CaCuV4O12 (space group P-1), -0.75% biaxial strain in the (001) plane by PBE -> net magnetization 0.06 μB/atom
cubic MgTiAgTl (space group F-43m), with the lattice vectors of MgHfAgTl by r2SCAN -> net magnetization 0.32 μB/atom
orthorhombic Eu2MgO3 (space group Immm), biaxially strained by -2.4% in the (010) plane, cell otherwise fixed by PBEsol -> net magnetization 2.33 μB/atom
Cs2MoCdF6 (space group Fm-3m) by HSE06 -> net magnetization 0.22 μB/atom
tetragonal ReMn5Pt2 (space group P4/mmm) by r²SCAN+rVV10 -> net magnetization 0.89 μB/atom
orthorhombic Fe9PtPdNi (space group Amm2) by PBEsol -> net magnetization 2.03 μB/atom
GdLuO3 (space group P3m1), on the lattice of GdScO3 by PBEsol -> net magnetization 1.40 μB/atom
rhombohedral RuCo3GeSi3 (space group R3), +1.6% uniaxial deformation along [11-20], cell otherwise fixed by PBE -> net magnetization 0.12 μB/atom